Simulation summary

| formula | case | functional | remark | result |
|---|---|---|---|---|
| WCl5 adsorbed on α-cristobalite SiO2(101) with 2.4 –OSi(CH3)3 and 2.4 –OH per nm² | molecularly adsorbed at 0.61 per nm² | r2SCAN+rVV10 | distant slab atoms move, so it may depend on the cell's size; one of several forms of this termination | shortest bond from adsorbate W to surface O 2.27 Å; shortest hydrogen bond (O-H···Cl, from the surface's H to the acceptor) 2.40 Å; largest change in W-Cl bond length on adsorption 0.042 Å |
| WF6 adsorbed on Ru(0001)-(2×2)-O with 0.25 ML O in hcp hollows | molecularly adsorbed at 0.99 per nm² | vdW-DF2 | partly dissociated, with a bond stretched by over 18%; a bond of the surface opens | shortest bond from adsorbate W to surface O 1.82 Å |